According to r²SCAN, Pt4Mg3Y2 (space group P21/c, #14) has a zz component of the Y electric-field-gradient tensor in its principal axis system of 1.82 ×10²¹ V/m² and an Y-site field-gradient asymmetry parameter of 0.59.

At the r²SCAN level, Al2PdIr (space group P4/mmm, #123) shows a zz component of the Pd electric-field-gradient tensor in its principal axis system of 2.75 ×10²¹ V/m², a Pd-site field-gradient asymmetry parameter of 0.00, an abs(C_Q) for Pd of 43.9 MHz, a highest Pd NQR frequency of 13.2 MHz, a zz component of the Al electric-field-gradient tensor in its principal axis system of -1.34 ×10²¹ V/m² and an Al-site field-gradient asymmetry parameter of 0.98.

At the r²SCAN level, Sn4Rh2Ba3 (space group C2/m, #12) shows a zz component of the Rh electric-field-gradient tensor in its principal axis system of 4.57 ×10²¹ V/m² and a Rh-site field-gradient asymmetry parameter of 0.31.

According to r2SCAN+U, CoBaCsF6 (space group Imma, #74) has a zz component of the Cs electric-field-gradient tensor in its principal axis system of -9.32 ×10²¹ V/m², a Cs-site field-gradient asymmetry parameter of 0.90, an abs(C_Q) for Cs of 0.773 MHz, a highest Cs NQR frequency of 0.151 MHz, a zz component of the Ba electric-field-gradient tensor in its principal axis system of -10.0 ×10²¹ V/m² and a Ba-site field-gradient asymmetry parameter of 0.80.

According to r2SCAN+rVV10, C14H14CdN4S2 (space group P21/c) has a zz component of the Cd electric-field-gradient tensor in its principal axis system of 8.50 ×10²¹ V/m², a Cd-site field-gradient asymmetry parameter of 0.16, a zz component of the S electric-field-gradient tensor in its principal axis system of 21.3 ×10²¹ V/m², a S-site field-gradient asymmetry parameter of 0.28, an abs(C_Q) for S of 35.8 MHz and a highest S NQR frequency of 18.1 MHz.

According to r2SCAN+rVV10, InMgYCl6 (space group P-31c, #163) has a zz component of the In electric-field-gradient tensor in its principal axis system of -0.85 ×10²¹ V/m², an In-site field-gradient asymmetry parameter of 0.00, an abs(C_Q) for In of 15.9 MHz, a highest In NQR frequency of 2.65 MHz, a zz component of the Cl electric-field-gradient tensor in its principal axis system of -4.58 ×10²¹ V/m² and a Cl-site field-gradient asymmetry parameter of 0.19.

At the r2SCAN+rVV10 level, GaAg2Se3 (space group Cc, #9) shows a zz component of the Ga electric-field-gradient tensor in its principal axis system of -2.43 ×10²¹ V/m², a Ga-site field-gradient asymmetry parameter of 0.82, an abs(C_Q) for Ga of 10.0 MHz and a highest Ga NQR frequency of 5.56 MHz.

According to r²SCAN, Pr2H4S (space group R-3m, #166) has a zz component of the S electric-field-gradient tensor in its principal axis system of -0.055 ×10²¹ V/m², a S-site field-gradient asymmetry parameter of 0.00, an abs(C_Q) for S of 0.092 MHz and a highest S NQR frequency of 0.046 MHz.

At the r2SCAN+U+rVV10 level, MnCoTlCl6 (space group P1, #1) shows a zz component of the Tl electric-field-gradient tensor in its principal axis system of -6.32 ×10²¹ V/m², a Tl-site field-gradient asymmetry parameter of 0.51, a zz component of the Co electric-field-gradient tensor in its principal axis system of 7.88 ×10²¹ V/m², a Co-site field-gradient asymmetry parameter of 0.63, an abs(C_Q) for Co of 80.1 MHz and a highest Co NQR frequency of 16.4 MHz.

According to r2SCAN+rVV10, Ti4ZrTe8 (space group R-3m, #166) has a zz component of the Zr electric-field-gradient tensor in its principal axis system of 2.73 ×10²¹ V/m², a Zr-site field-gradient asymmetry parameter of 0.00, an abs(C_Q) for Zr of 11.6 MHz and a highest Zr NQR frequency of 3.49 MHz.

At the r2SCAN+U+rVV10 level, WCs2Cl4F2 (space group C2/m, #12) shows a zz component of the Cl electric-field-gradient tensor in its principal axis system of 12.7 ×10²¹ V/m², a Cl-site field-gradient asymmetry parameter of 0.11, an abs(C_Q) for Cl of 25.1 MHz, a highest Cl NQR frequency of 12.6 MHz, a zz component of the F electric-field-gradient tensor in its principal axis system of 7.43 ×10²¹ V/m² and a F-site field-gradient asymmetry parameter of 0.76.

At the r2SCAN+U level, FeCaSbO5 (space group C2/c, #15) shows a zz component of the Ca electric-field-gradient tensor in its principal axis system of 5.83 ×10²¹ V/m², a Ca-site field-gradient asymmetry parameter of 0.12, an abs(C_Q) for Ca of 5.75 MHz, a highest Ca NQR frequency of 1.23 MHz, a zz component of the Fe electric-field-gradient tensor in its principal axis system of 3.89 ×10²¹ V/m² and a Fe-site field-gradient asymmetry parameter of 0.77.

At the r2SCAN+U+rVV10 level, CuMn5Br12 (space group C2/m) shows a zz component of the Cu electric-field-gradient tensor in its principal axis system of 17.2 ×10²¹ V/m², a Cu-site field-gradient asymmetry parameter of 0.00, an abs(C_Q) for Cu of 91.3 MHz and a highest Cu NQR frequency of 45.7 MHz.

At the r²SCAN level, GaPtTa (space group P63/mmc, #194) shows a zz component of the Ta electric-field-gradient tensor in its principal axis system of -34.0 ×10²¹ V/m², a Ta-site field-gradient asymmetry parameter of 0.00, an abs(C_Q) for Ta of 2608 MHz, a highest Ta NQR frequency of 559 MHz, a zz component of the Ga electric-field-gradient tensor in its principal axis system of 8.32 ×10²¹ V/m² and a Ga-site field-gradient asymmetry parameter of 0.00.

According to r²SCAN, InRuTh (space group C2/m, #12) has a zz component of the Th electric-field-gradient tensor in its principal axis system of 43.5 ×10²¹ V/m², a Th-site field-gradient asymmetry parameter of 0.05, an abs(C_Q) for Th of 3272 MHz, a highest Th NQR frequency of 981 MHz, a zz component of the Ru electric-field-gradient tensor in its principal axis system of 19.9 ×10²¹ V/m² and a Ru-site field-gradient asymmetry parameter of 0.56.

According to r²SCAN, CuRh3Sr2As4 (space group P-4m2, #115) has a zz component of the Sr electric-field-gradient tensor in its principal axis system of -1.01 ×10²¹ V/m², a Sr-site field-gradient asymmetry parameter of 0.05, an abs(C_Q) for Sr of 7.44 MHz, a highest Sr NQR frequency of 1.24 MHz, a zz component of the Cu electric-field-gradient tensor in its principal axis system of 1.20 ×10²¹ V/m² and a Cu-site field-gradient asymmetry parameter of 0.00.

According to r²SCAN, SnIn3Rh3 (space group R-3m, #166) has a zz component of the Rh electric-field-gradient tensor in its principal axis system of 3.29 ×10²¹ V/m², a Rh-site field-gradient asymmetry parameter of 0.32, a zz component of the In electric-field-gradient tensor in its principal axis system of 15.7 ×10²¹ V/m², an In-site field-gradient asymmetry parameter of 0.29, an abs(C_Q) for In of 292 MHz and a highest In NQR frequency of 48.4 MHz.

According to r²SCAN, SrRuIr2Ga4 (space group R-3m) has a zz component of the Sr electric-field-gradient tensor in its principal axis system of -2.08 ×10²¹ V/m², a Sr-site field-gradient asymmetry parameter of 0.00, an abs(C_Q) for Sr of 15.4 MHz, a highest Sr NQR frequency of 2.56 MHz, a zz component of the Ru electric-field-gradient tensor in its principal axis system of -3.00 ×10²¹ V/m² and a Ru-site field-gradient asymmetry parameter of 0.00.

According to r²SCAN, FeMo2 (space group I4/mcm, #140) has a zz component of the Mo electric-field-gradient tensor in its principal axis system of -3.30 ×10²¹ V/m², a Mo-site field-gradient asymmetry parameter of 0.29, an abs(C_Q) for Mo of 1.76 MHz, a highest Mo NQR frequency of 0.518 MHz, a zz component of the Fe electric-field-gradient tensor in its principal axis system of -1.42 ×10²¹ V/m² and a Fe-site field-gradient asymmetry parameter of 0.00.

According to r²SCAN, MnNbB3 (space group Cmcm, #63) has a zz component of the Nb electric-field-gradient tensor in its principal axis system of 4.29 ×10²¹ V/m², a Nb-site field-gradient asymmetry parameter of 0.60, an abs(C_Q) for Nb of 33.2 MHz, a highest Nb NQR frequency of 5.37 MHz, a zz component of the Mn electric-field-gradient tensor in its principal axis system of -3.34 ×10²¹ V/m² and a Mn-site field-gradient asymmetry parameter of 0.29.

According to r²SCAN, Sn3Ni12W (space group P4/mmm, #123) has a zz component of the W electric-field-gradient tensor in its principal axis system of 7.64 ×10²¹ V/m² and a W-site field-gradient asymmetry parameter of 0.00.

According to r2SCAN+rVV10, Cs3AtO4 (space group Imm2, #44) has a zz component of the At electric-field-gradient tensor in its principal axis system of -64.3 ×10²¹ V/m² and an At-site field-gradient asymmetry parameter of 0.06.

At the r2SCAN+rVV10 level, C10H20CaN2O8S2 (space group P-1, #2) shows a zz component of the Ca electric-field-gradient tensor in its principal axis system of 1.60 ×10²¹ V/m², a Ca-site field-gradient asymmetry parameter of 0.80, an abs(C_Q) for Ca of 1.57 MHz, a highest Ca NQR frequency of 0.314 MHz, a zz component of the N electric-field-gradient tensor in its principal axis system of -6.69 ×10²¹ V/m² and a N-site field-gradient asymmetry parameter of 0.32.

According to r2SCAN+rVV10, C20H10ClFN2O (space group P-1, #2) has a zz component of the O electric-field-gradient tensor in its principal axis system of -15.0 ×10²¹ V/m², an O-site field-gradient asymmetry parameter of 0.06, an abs(C_Q) for O of 9.26 MHz, a highest O NQR frequency of 2.78 MHz, a zz component of the Cl electric-field-gradient tensor in its principal axis system of 35.1 ×10²¹ V/m² and a Cl-site field-gradient asymmetry parameter of 0.15.

At the r²SCAN level, CuRh (space group Pmmn, #59) shows a zz component of the Rh electric-field-gradient tensor in its principal axis system of -4.80 ×10²¹ V/m², a Rh-site field-gradient asymmetry parameter of 0.44, a zz component of the Cu electric-field-gradient tensor in its principal axis system of -1.22 ×10²¹ V/m², a Cu-site field-gradient asymmetry parameter of 0.62, an abs(C_Q) for Cu of 6.50 MHz and a highest Cu NQR frequency of 3.45 MHz.

At the r2SCAN+rVV10 level, SnBaP2Se8 (space group P-3, #147) shows a zz component of the P electric-field-gradient tensor in its principal axis system of -2.09 ×10²¹ V/m² and a P-site field-gradient asymmetry parameter of 0.00.

At the r²SCAN level, Ir4FeV5 (space group P4/mmm, #123) shows a zz component of the Fe electric-field-gradient tensor in its principal axis system of 1.57 ×10²¹ V/m² and a Fe-site field-gradient asymmetry parameter of 0.00.

At the r²SCAN level, Al3Co (space group Pnma, #62) shows a zz component of the Co electric-field-gradient tensor in its principal axis system of -2.71 ×10²¹ V/m², a Co-site field-gradient asymmetry parameter of 0.32, an abs(C_Q) for Co of 27.5 MHz and a highest Co NQR frequency of 5.84 MHz.

At the r2SCAN+rVV10 level, CsKSiSe3 (space group C2/m) shows a zz component of the Cs electric-field-gradient tensor in its principal axis system of 4.52 ×10²¹ V/m², a Cs-site field-gradient asymmetry parameter of 0.29, an abs(C_Q) for Cs of 0.375 MHz, a highest Cs NQR frequency of 0.080 MHz, a zz component of the K electric-field-gradient tensor in its principal axis system of -0.84 ×10²¹ V/m² and a K-site field-gradient asymmetry parameter of 0.75.

According to r²SCAN, ZnPd3Sr3 (space group C2/m, #12) has a zz component of the Zn electric-field-gradient tensor in its principal axis system of 2.59 ×10²¹ V/m², a Zn-site field-gradient asymmetry parameter of 0.10, an abs(C_Q) for Zn of 7.63 MHz and a highest Zn NQR frequency of 2.28 MHz.

According to r2SCAN+U, Ba4LaTi5O15 (space group C2/m) has a zz component of the La electric-field-gradient tensor in its principal axis system of 2.73 ×10²¹ V/m², a La-site field-gradient asymmetry parameter of 0.91, an abs(C_Q) for La of 13.6 MHz and a highest La NQR frequency of 2.66 MHz.

According to r2SCAN+U, PuScKBr6 (space group P-31c, #163) has a zz component of the K electric-field-gradient tensor in its principal axis system of -0.28 ×10²¹ V/m², a K-site field-gradient asymmetry parameter of 0.01, an abs(C_Q) for K of 0.415 MHz, a highest K NQR frequency of 0.207 MHz, a zz component of the Sc electric-field-gradient tensor in its principal axis system of 1.28 ×10²¹ V/m² and a Sc-site field-gradient asymmetry parameter of 0.91.